DFT results

With DFT-r2SCAN, we obtain for the (110) face of LaSO (No. 64) (film thickness 8.0 Å) an E_vac − E_VBM of 3.94 eV.

Calculations on the (001) face of Sc5TiIn6 (No. 71) (film thickness 19.9 Å) with HISS yield an E_vac − EF of 3.92 eV.

With r2SCAN+rVV10, we obtain for substitutional Ga on the In site (Ga(In)) (site 2 of 2) in In2Al5As5Sb2 (No. 8) (1 out of 6) a ΔE_sub of -0.13 eV.

With DFT-r2SCAN, we obtain for substitutional Al on the Si site (Al(Si)) in SrRh2SiGe (No. 67) (1 out of 6) a density of states N(E) averaged over approximately EF ± 0.4 eV of 0.442 states/eV per atom.

With optB86b-vdW, we obtain for PdNi2Al3 (No. 123) (remark: doubtful: it includes the strain energy of another functional's geometry) an E_form of -0.72 eV atom⁻¹.

With DFT-r2SCAN, we obtain for Ca3AuIn3Ge2 (No. 189) a length of lattice vector a of 7.378 Å, a unit-cell parameter c of 4.498 Å, a calculated density of 6.319 g/cc, a mean nearest-neighbor separation of 2.918 Å and a mean interatomic distance between germanium and its 9 nearest neighbouring atoms of 3.046 Å.

Calculations on substitutional Rh on the Si site (Rh(Si)) in beta-Y2Si2O7 (No. 12) (1 out of 6) with DFT-HSE06 yield a length of lattice vector a of 6.788 Å, a unit-cell edge length b of 9.021 Å, a unit-cell parameter c of 4.879 Å, an average of the 4 shortest interatomic distances from the doping site of 1.884 Å and a relative change in mean atomic volume of 2.376 %.

Calculations on SrHgO2 (No. 166) with DFT-HSE06 yield a computed largest energy gap near the Fermi level of 3.834 eV and a computed E_LUMO − E_HOMO of 3.834 eV.

With DFT-r2SCAN, we obtain for substitutional Ge on the Ga site (Ge(Ga)) (site 4 of 4) in Ga4Al2PSb5 (No. 156) (1 out of 12) a length of lattice vector a of 4.265 Å, a unit-cell parameter c of 21.02 Å, an average of the 4 shortest interatomic distances from the doping site of 2.617 Å and a relative change in mean atomic volume of 0.390 %.

Calculations on a neutral Y vacancy (V(Y)) (site 3 of 3) in Y5S6 (No. 12) (33-atom supercell, S-rich conditions) with DFT-r2SCAN yield a formation energy of -3.11 eV.

With DFT-r2SCAN, we obtain for Hf2NiAs (P21/m) a length of lattice vector a of 5.256 Å, a unit-cell edge length b of 3.647 Å, a unit-cell parameter c of 7.536 Å, a calculated density of 11.95 g/cc, a mean nearest-neighbor separation of 2.534 Å and a mean interatomic distance between arsenic and its 2 nearest neighbouring atoms of 2.397 Å.

With DFT-r2SCAN, we obtain for La3Ag3In (P-1) a density of states N(E) averaged over approximately EF ± 0.4 eV of 0.998 states/eV per atom.